DFT results

Si hopping along Si¹⁺-O-Si⁴⁺ at a Si(110)/SiO2 interface, model A (across 28: Si-O-Si 150°); r2SCAN (VASP, relaxed, force limit: 0.015); migration barrier: 2.39 eV